Calculated properties

Crystal  Case  Functional  Remark  Result
model ruthenium native oxide, disordered RuO₂ on Ru(0001), OH density 3.8 per nm²  reaction O-H* + Ru(tmm)(CO)3 → O-Ru(CO)3(tmm·H)* (Ru(tmm)(CO)3 = tricarbonyl(trimethylenemethane)ruthenium) at a full inhibitor layer of (dimethylamino)trimethylsilane (bound by SiMe3(NMe2) + H* → SiC3H9* + C2H7N; 2.5 per nm²), 1.57 nm² surface unit cell  optB88-vdW//r2SCAN+rVV10  not checked against measurements; a surface atom is drawn up, over an unknown barrier; from a constrained structure, not a true saddle; its electronic state is in doubt; one patch of a glass that a learned potential made; the true top may be higher  transition-state energy relative to the separated reactants 1.57 eV; activation energy E_a referenced to the adsorbed state 2.24 eV; ΔE‡ shift of the TS level by the inhibitor (inhibited − uninhibited, best site on each) 1.75 eV
tetragonal (P42/nmc) HfO2 with Pr on 6.25% of the cation sites and compensating vacancies on 1.56% of the O sites  stress-free, one quasi-random Hf30Pr2O63 cell  r2SCAN+rVV10  the tetragonal cell is distorted, and is tetragonal only on average  mean Bader net atomic charge on praseodymium 2.23 e; mean Bader net atomic charge on hafnium 2.73 e; mean Bader net atomic charge on oxygen -1.37 e
β-Mo₂N(001) surface reaction MoO(NH)(OH)(ad) + H(ad) → MoO(NH)(ad) + H₂O(ad) (Mo/N termination)  -  r2SCAN+rVV10//rev-vdW-DF2  this method puts whole depositions too far uphill  reaction energy for separately adsorbed reactants and products 0.62 eV
2H-WSe2 (P63/mmc) with V on 2% of the W sites (3.2×10²⁰ cm⁻³)  bulk layered crystal, periodic array of neutral dopants, at the undoped r2SCAN+rVV10 lattice, no spin-orbit coupling  r2SCAN on r2SCAN+rVV10 geometries  the same calculation in HSE06 missed its lab check; the sampled k-points may miss some valleys  hole optical mass 0.912 m_0; ω_p (unscreened) 0.698 eV